Computed values

Q: What does r2SCAN give for an O atom (bonded to 1 In, 1 Ga and 1 Zn; 3.65 Å from the defect) at interstitial H (charge +1; as a hydroxyl; nearest metals Ga at 2.4 Å, Ga at 2.6 Å, In at 2.7 Å, In at 2.8 Å and In at 2.8 Å) in InGaZnO₄ with an amorphous structure (remark: such values missed their lab check; a learned potential made the glass)?
A: The quadrupole coupling C_Q of ¹⁷O is 5.46 MHz and the field-gradient asymmetry η is 0.75.